Simulation summary

Cd6S2Se3Te [Cm], +1.6% biaxial strain in the (001) plane, other dimensions held / DFT-PBEsol / strain-induced change in total energy: 4.731 meV/atom / mean in-plane normal stress in the tension-positive convention: 1.692 GPa
Nb6Fe7 [R-3m], at 4 GPa / DFT-PBEsol / magnetic moment: 0.48 μB/atom
CaSiP2O8 [C2/c], -3.6% [001] uniaxial strain / DFT (r2SCAN) / cell volume per atom: 10.8 Å³ per atom
GaAl4P2As3 [I-4m2] / DFT (r2SCAN) / directionally averaged hole effective mass (harmonic mean): 0.279 mₑ / GH: 48.93 GPa / Young's modulus (Voigt–Reuss–Hill average): 122.3 GPa / elastic constant C11: 156.3 GPa / elastic constant C12: 29.19 GPa
LaYTa2O8 [C2], -1% biaxial strain in the (001) plane / DFT (r2SCAN) / cell volume per atom: 12.9 Å³ per atom
KHBr2 [I4/mcm] / rSCAN / cell volume per atom: 27.5 Å³ per atom
NaBaAgTiS4 [I-4] / PET-OMat-S (machine-learned potential) / ΔHf: -1.28 eV per atom
SnSi5C6 [R3], -1% [0001] uniaxial strain / DFT (r2SCAN) / cell volume per atom: 11.1 Å³ per atom
CH4N2Se [P4/nmm] / rev-vdW-DF2 / incompressibility: 20 GPa
C10H10Cl2CdN6O2 [P-1], at 2 GPa / DFT (LDA) / theoretical lowest direct band-gap energy E_dir: 2.222 eV
K6O2ClBr [Cmmm] / DD-PBE0 / theoretical lowest direct band-gap energy E_dir: 3.741 eV
ErCoC [P42/mmc], under uniaxial strain of +1.6% in the [100] direction, other dimensions fixed / DFT-PBEsol / average nearest-neighbor distance: 2.019 Å / minimum distance from C to its nearest neighbors: 1.790 Å / maximum first-shell bond length around carbon: 1.818 Å